Simulation summary

m-ZrO₂ (1̄01) slab in vacuum (P21/c, 8 cation layers), with 3 NH3 taken up on each face per 35 Å² cell
functional: r2SCAN+rVV10
remark: not checked against measurements; some molecules are loosely bound and turn easily; sensitive to the arrangement of H
abs. face-to-face vacuum-level offset: 0.48 eV
ΔIP vs. bare film (bulk VBM reference, mean of both surfaces): -2.05 eV

m-HfO₂ (111) slab in vacuum (P21/c, 5 cation layers), with 3 NH3 taken up on each face per 49 Å² cell
functional: LDA on r2SCAN+rVV10 geometries
remark: not checked against measurements; sensitive to the arrangement of H
abs. face-to-face vacuum-level offset: 0.01 eV

free-standing (001) slab of tetragonal (P42/nmc) Hf₀.₅Zr₀.₅O₂ with 6 cation layers, indexed on a 3.6 × 3.6 × 5.2 Å cell, Hf and Zr in alternate planes, with 2 HF taken up on each face per 26 Å² cell
functional: r2SCAN+rVV10
remark: not checked against measurements; it may have no barrier to the lower form; sensitive to the arrangement of H; only metastable
abs. face-to-face vacuum-level offset: 0.00 eV
ΔIP vs. bare film (bulk VBM reference, mean of both surfaces): -0.19 eV